With DFT-PBEsol, we obtain for Cs₂Cu₂TiSe₄ (space group No. 132) (-2% biaxial strain in the (001) plane) an out-of-plane strain normal to (001) of 1.808 %. Calculations on K2SbNbO6 (space group P4/mmm) (-1.6% biaxial strain in the (001) plane) with DFT-PBEsol yield an out-of-plane strain normal to (001) of 0.576 %. Calculations on Ta₂W₂Mo (space group No. 107) (+1% biaxial strain in the (001) plane) with DFT-PBE yield an out-of-plane strain normal to (001) of -0.787 %. Calculations on Sr₃GaNbO₇ (space group No. 107) (-2% biaxial strain in the (001) plane) with DFT-PBEsol yield an out-of-plane strain normal to (001) of 2.767 %. Calculations on HfVO₄ (space group No. 119) (-3% biaxial strain in the (001) plane) with DFT-PBE yield an out-of-plane strain normal to (001) of 4.596 %. With DFT-PBE, we obtain for BaFeCoAs₂ (space group No. 119) (+1% biaxial strain in the (001) plane) an out-of-plane strain normal to (001) of -1.087 %. With DFT-r2SCAN, we obtain for PbVO3 (space group P4mm) (+0.75% biaxial strain in the (001) plane) an out-of-plane strain normal to (001) of -1.478 %. With DFT-PBE, we obtain for YSi₂NbO₈ (space group No. 82) (-1.2% biaxial strain in the (001) plane) an out-of-plane strain normal to (001) of 1.237 %. With DFT-PBE, we obtain for Ba₂Cd₂BiAsF₂ (space group No. 99) (+1% biaxial strain in the (001) plane) an out-of-plane strain normal to (001) of -1.170 %. Calculations on niobium monohydride (space group No. 139) (-0.75% biaxial strain in the (001) plane) with DFT-r2SCAN yield an out-of-plane strain normal to (001) of 0.823 %. Calculations on Pb₅STe₄ (space group No. 139) (+2% biaxial strain in the (001) plane) with DFT-PBEsol yield an out-of-plane strain normal to (001) of -0.227 %. Calculations on Sr₂HfSnO₆ (space group No. 87) (-2% biaxial strain in the (001) plane) with DFT-PBEsol yield an out-of-plane strain normal to (001) of 1.288 %. With DFT-PBEsol, we obtain for WMoO₆ (space group No. 99) (-1% biaxial strain in the (001) plane) an out-of-plane strain normal to (001) of 1.018 %. Calculations on nitinol (space group No. 129) (+1% biaxial strain in the (001) plane) with DFT-PBEsol yield an out-of-plane strain normal to (001) of -0.929 %. Calculations on Sr₃HfSnO₇ (space group No. 107) (+2.25% biaxial strain in the (001) plane) with DFT-PBEsol yield an out-of-plane strain normal to (001) of -1.265 %. With DFT-PBEsol, we obtain for PZT 50/50 (space group No. 87) (+0.8% biaxial strain in the (001) plane) an out-of-plane strain normal to (001) of -0.599 %. Calculations on TaNbRu₂ (space group No. 123) (+0.8% biaxial strain in the (001) plane) with DFT-PBEsol yield an out-of-plane strain normal to (001) of -0.999 %. With DFT-r2SCAN, we obtain for TaMoCuAl₅ (space group No. 123) (-3% biaxial strain in the (001) plane) an out-of-plane strain normal to (001) of 1.375 %. With DFT-PBEsol, we obtain for diplatinum silicide (space group No. 139) (-0.5% biaxial strain in the (001) plane) an out-of-plane strain normal to (001) of 0.643 %. With DFT-PBEsol, we obtain for Re₃Mn₃In₂C₂ (space group No. 115) (-4.5% biaxial strain in the (001) plane) (remark: not the ground state) an out-of-plane strain normal to (001) of 3.198 %. Calculations on HfTiVN₃ (space group No. 107) (+1% biaxial strain in the (001) plane) with DFT-PBEsol yield an out-of-plane strain normal to (001) of -0.467 %. Calculations on ZrTiN₂ (space group No. 123) (+1.2% biaxial strain in the (001) plane) with DFT-PBE yield an out-of-plane strain normal to (001) of -0.602 %. With DFT-PBE, we obtain for Cu2GaAlO4 (space group C2/m) (-1.5% biaxial strain in the (001) plane) (remark: doubtful) an out-of-plane strain normal to (001) of 1.167 %. With DFT-PBEsol, we obtain for Ge₂SiN₄ (space group No. 122) (-2% biaxial strain in the (001) plane) an out-of-plane strain normal to (001) of 2.288 %.